DFT results

Within HSE06, the neutral O interstitial in EuC2 (I4/mmm) (24-atom cell, C-rich) (remark: doubtful: it includes the strain energy of another functional's geometry) is found to have a formation enthalpy of -1.65 eV.

Within r²SCAN, the (110) surface of Ni5Cu (P4/mmm) (6.9 Å film) is found to have an average nearest-neighbor distance of 2.405 angstrom, a geometric slab thickness excluding atomic radii of 5.279 angstrom and a shortest interatomic distance of 2.383 angstrom.